Simulation summary

Compound  Space group  Method  Refractive index in the long-wavelength limit  High-frequency relative permittivity  n at 589 nm  Long-wavelength birefringence  589 nm birefringence  Photon energy at which the direct absorption coefficient reaches 1 μm⁻¹ [eV]
Ba1 Ni1 O4 Pd1  Imma  r²SCAN+U shifted to the HSE06 gap  2.40  5.77  2.61  0.226  0.283  2.37